Within transition-state theory on rev-vdW-DF2//r2SCAN+rVV10, the reaction Ru(tmm)(CO)3 → Ru(tmm)(CO)2* + CO* (Ru(tmm)(CO)3 = tricarbonyl(trimethylenemethane)ruthenium) at a full inhibitor layer of diethyl sulfide (bound by Et2S → C2H5S* + C2H5*; 2.2 per nm²) on clean TiN(100) (supercell area 1.78 nm², p_gas = 10 Pa) (remark: not checked against measurements; a higher saddle may lie on the way; an unconfirmed saddle; its electronic state is in doubt; other bonds change too; with estimated vibrations) is found to have a log10 of the rate constant of the reaction from the adsorbed state in s⁻¹ (250 °C) of -7.2.